{"compound": "a free-standing (-111) film of 6 cation layers cut from monoclinic (P21/c) HfO2", "system": "with 2 H2O taken up on each face, doped with 2 Y for Hf and 1 O vacancy per 44 Å² cell, dopants in the outermost cation layer", "method": "r2SCAN on r2SCAN+rVV10 geometries", "remark": "the same calculation in r2SCAN+rVV10 missed its lab check; includes a lasting rearrangement of the host", "dopant segregation energy E_seg referenced to the film's middle layers (negative when segregation is favoured) [eV per Y]": -0.962}